DFT results

Task: estimate the r2SCAN+rVV10 result for a single Sb adatom at an A step (with a square microfacet) of Au(111).
Answer: distance to the nearest Au atom (at the step's foot) 2.75 Å, Bader charge (at the step's foot) 0.55 e and magnitude of its Hirshfeld spin moment (at the step's foot) 0.00 μB